Crystal, Theory, Interface energy E_int [J m-2]
NbCr2 on c-BN(110), r2SCAN, 3.56
VP in contact with CdS(0001), r2SCAN, 0.42
ScPd3 in contact with SiGe(100), r2SCAN, 0.04
RuGa in contact with GaAs(110), r2SCAN, 0.96
Yb3Si5 in contact with CdS(0001), r2SCAN, -1.09
VIr3 in contact with AlGaN2(10-10), r2SCAN, 2.35
YS on Si(111), r2SCAN, 0.52
ZrRu2 in contact with 3C-SiC(110), r2SCAN, 1.70
Lu5Si3 in contact with 6H-SiC(000-1), r2SCAN, 1.53
ScCu2Ga on GaN(0001), r2SCAN, -0.19
VP4 in contact with InAlAs2(110), r2SCAN, 1.28
VNi2Ga on Ge(110), r2SCAN, 0.76